Computed values

[HSE06 + SOC] Al0.1875Ga0.8125N/Al0.8125Ga0.1875N heterojunction on Al0.1875Ga0.8125N(10−10) (remark: this method failed a lab check: barrier for holes): hole barrier from the first layer into the second = 0.419 eV
[a dielectric-dependent hybrid + SOC] CaSnO3/AgNbO3 heterojunction on BaHf0.25Ti0.75O3(001): hole barrier from the first layer into the second = -1.50 eV, calculated first layer's gap = 4.60 eV, calculated second layer's gap = 2.21 eV
[HSE06 + SOC] ZnS0.5Te0.5/AlAs on GaAs0.71P0.29(110): hole barrier from the first layer into the second = -0.0570 eV, calculated first layer's gap = 2.21 eV, calculated second layer's gap = 1.83 eV
[a dielectric-dependent hybrid + SOC] CaSnO3/BiAlO3 on LSAT(001): hole barrier from the first layer into the second = -1.27 eV, calculated first layer's gap = 5.33 eV, calculated second layer's gap = 2.88 eV
[a dielectric-dependent hybrid + SOC] KNb0.5Sb0.5O3/AgNbO3 heterojunction on Y0.5Bi0.5ScO3(001): hole barrier from the first layer into the second = -1.12 eV, calculated first layer's gap = 4.50 eV, calculated second layer's gap = 2.25 eV
[a dielectric-dependent hybrid + SOC] β-Al0.25In0.25Ga1.5O3/β-Al1.5Ga0.5O3 on β-Al0.5Ga1.5O3(001) (remark: this method failed a lab check: barrier for holes): hole barrier from the first layer into the second = 0.351 eV
[HSE06 + SOC] Ge/AlAs0.375P0.625 heterojunction on Ge(110): hole barrier from the first layer into the second = 1.44 eV, calculated first layer's gap = 0.716 eV, calculated second layer's gap = 1.99 eV
[HSE06 + SOC] Mg0.125Zn0.875O/Cd0.25Zn0.75O on Mg0.1875Zn0.8125O(0001) (remark: this method failed a lab check: barrier for holes): hole barrier from the first layer into the second = -0.160 eV